First-principles data

With r2SCAN+rVV10, we obtain for orthorhombic NaPSe4 [Ama2, orthorhombic] a convex hull distance ΔE_hull of 105 meV atom⁻¹, an atomization energy per atom of 2.92 eV/atom and a ρ of 3.79 g/cc. With r2SCAN, we obtain for Ca4Ga2Ge5 [P2/m] a wavelength of the dip in R(λ) of 720 nm and a reflectivity at the bottom of the spectral dip of 42 %. Calculations on Ag2FeSnSe4 [Pmn21] with r2SCAN+rVV10 yield an a-axis hole effective mass of 1.2 m_0 and a mh* along c of 1.3 m_0. With r2SCAN+U shifted to the HSE06 gap, we obtain for rhombohedral PdCrF6 [R-3, rhombohedral] a calculated absorption threshold measured from the band-gap energy of 0.04 eV, a direct absorption onset at α = 10 μm⁻¹ of 2.57 eV, an α at 589 nm (direct transitions only) of 0.00 per μm and a photovoltaic efficiency limit of a 0.5 μm film from direct optical transitions of 13.7 %. With r2SCAN, we obtain for tetragonal BiU2N2 [I4/mmm, tetragonal] an imaginary part of the interband dielectric function at 0.5 eV of 20, an imaginary part of the interband dielectric function at 0.75 eV of 18, an imaginary part of the interband dielectric function at 1 eV of 21, an imaginary part of the interband dielectric function at 1.25 eV of 16, an imaginary part of the interband dielectric function at 1.5 eV of 13 and an imaginary part of the interband dielectric function at 2 eV of 14. Calculations on tetragonal CeAl4C4 [I4/m, tetragonal] with r2SCAN yield a ⟨V_Bader⟩(Ce) of 17.1 Å³, a ⟨V_Bader⟩(Al) of 4.3 Å³ and a ⟨V_Bader⟩(C) of 19.1 Å³. Calculations on monoclinic BiInS2 [P21/m, monoclinic] with r2SCAN+rVV10 yield a rigidity modulus of 17.4 GPa, a modulus of elasticity of 45.1 GPa, a negative ratio of transverse to axial strain of 0.30, a ρ of 5.83 g/cc, a bulk modulus (K) of 34.7 GPa and a universal anisotropy of 1.1. With HSE06, we obtain for monoclinic Rb2VS3 [C2/m, monoclinic] a calculated direct gap Eg^dir of 2.17 eV and a calculated E_gap with SO coupling of 2.02 eV.